Simulation summary

Q: What does MACE-MPA-0 (machine-learned potential) give for SnPbGe2 (R3m, rhombohedral) (uniaxial [0001] strain of +1%, laterally clamped)?
A: The strain energy per atom is 0.568 meV per atom and the σ (uniaxial, tension positive) is 0.596 GPa.

Q: What does hybrid DFT (HSE06) give for In5GaP5Sb (P3m1, trigonal) (in the In5GaAs5Sb lattice)?
A: The calculated bandgap energy is 0.00 eV.

Q: What does PBE0@PBE give for ordered MgSn0.5Ge0.5O2 (Cm, monoclinic) (-3% axial strain in the [100] direction)?
A: The calculated bandgap energy is 3.54 eV.

Task: estimate the DFT (r2SCAN) result for AgBiI4 (Imma) (+4.5% shear strain between [100] and [001]).
Answer: mean distance to the closest neighbouring atom 3.057 Å, shortest I–neighbor distance in the first coordination shell 3.005 Å and longest I bond length in the first coordination shell 3.312 Å

Task: estimate the DFT-PBE result for Ge3Si3N8 (C2) (on the lattice of Hf3Si3N8).
Answer: calculated bandgap energy 1.69 eV

Q: What does PBE+U give for GdCu5 (P6/mmm)?
A: The N(E) within ~0.2 eV of EF is 0.558 states/eV per atom and the spin polarization near the Fermi level is 15.41 %.

Task: estimate the PET-OMat-S+D3(BJ) (machine-learned potential) result for In5Al2PAs6 (Imm2) (-1% biaxial strain in the (001) plane).
Answer: strain energy per atom 1.326 meV per atom and mean in-plane normal stress in the tension-positive convention -0.817 GPa

Task: estimate the GLLB-SC result for a nanosheet of ordered W0.5Mo0.5Te2.
Answer: CBM effective mass 0.38 m0

Q: What does DFT-PBE give for WCr3O8 (Pm, monoclinic)?
A: The unit-cell parameter a is 4.822 Å, the b is 2.941 Å, the c-axis length is 9.540 Å, the mass per unit volume is 5.742 g/cm^3, the mean distance to the closest neighbouring atom is 1.904 Å and the lattice angle β of the conventional cell is 90.86 degrees.

Q: What does DFT-PBE give for ordered Sn0.2Si0.8 (Cm, monoclinic) (under biaxial strain of +2.4% in the (001) plane, other dimensions fixed) (remark: doubtful: the gap is so narrow that the bands may be crossed or inverted)?
A: The calculated bandgap energy is 0.12 eV.

Task: estimate the DFT-PBE result for beta-Li2TiO3 (C2/c, monoclinic) (biaxial ε∥ = +2%, (100) plane) (remark: doubtful).
Answer: harmonic mean of the directional hole effective masses 1.253 m0

Task: estimate the PET-OMat-S (machine-learned potential) result for orthorhombic NiSi (Pnma, orthorhombic) (under biaxial strain of +3% in the (001) plane, other dimensions fixed).
Answer: strain energy per atom 23.92 meV per atom and mean in-plane normal stress in the tension-positive convention 9.801 GPa

Q: What does PBEsol+D3(BJ) give for SnSi3O8 (C2/m) (+2% biaxial strain in the (010) plane, other dimensions held)?
A: The calculated direct gap Eg,dir is 2.953 eV.

Task: estimate the MACE-MPA-0 (machine-learned potential) result for CrZrCN (Cm, monoclinic).
Answer: atomic volume 10.3 Å³ per atom

Q: What does PBE+D3 give for InAl2P3 (P3m1, trigonal)?
A: The harmonic mean of the directional hole effective masses is 0.307 m0.

Task: estimate the DFT-PBEsol result for TiTaCo2Al8 (Imm2, orthorhombic) (biaxial ε∥ = +1%, (001) plane).
Answer: N(E) within ~0.4 eV of EF 0.679 states/eV per atom, spin polarization near the Fermi level 0.73 %, maximum spin magnetic moment on a single atom 0.196 μB, strain energy per atom 2.035 meV per atom and mean in-plane normal stress in the tension-positive convention 2.279 GPa